Computed values

Formula; Space group; System; Functional; Remark; Result
Sr2Pb4Sb3As; Cm; -; DFT-PBEsol; -; lowest q = 0 optical phonon frequency ν_opt (minus sign if imaginary) 30.62 cm-1
VTiGe4; C2/m; -; DFT-HSE06; without LO-TO splitting; ω_max(Γ) 265 cm-1
Rb2HOBr; P2_1/m; [001] axis strained uniaxially by +0.5%; PET-MAD-S 1.6+D3(BJ) (machine-learned potential); -; mean atomic volume 25.6 Å3/atom
LiCaScF6; P3; -; DFT-r2SCAN; doubtful; average electron effective mass 4.42 mₑ
Nb4B2SnGe; P-6m2; -; SCAN; -; formation energy from the elements -0.53 eV per atom
CsK2Rb2F5; C2/m; -; PET-MAD-S 1.6+D3(BJ) (machine-learned potential); -; "shear modulus (VRH average) 14.40 GPa; VRH-averaged elastic modulus E 37.65 GPa; ω_max(Γ) of the simulation cell 256.4 cm-1; formation energy referenced to the C2/m phases of CsRb4F5 and CsK4F5 2.475 meV per atom; ν_VRH 0.308; isotropic aggregate VP 3.740 km s⁻¹"
InGa2AlP4; P3m1; -; DFT-r2SCAN; doubtful; c-axis κ_lat at 300 K 28.01 W/m·K
Li3AgI4; I-42m; -; SevenNet-0 (machine-learned potential); without LO-TO splitting; ω_max(Γ) 273 cm-1
BiP3S6; P21/m; -; PET-MAD-S 1.6+D3(BJ) (machine-learned potential); -; formation energy from the elements -0.19 eV per atom
B2NP; I-42d; [100] axis strained uniaxially by +1%; PET-OMAD-S (machine-learned potential); -; "strain energy per atom 1.056 meV per atom; σ (uniaxial, tension positive) 4.104 GPa"
InGa3P2Sb2; Pm; [100] axis strained uniaxially by -4.5%; DFT-r2SCAN; -; lowest q = 0 optical phonon frequency ν_opt (minus sign if imaginary) 13.93 cm-1
NaInAs2O7; C2; -; DFT-PBEsol; without LO-TO splitting; ω_max(Γ) 872 cm-1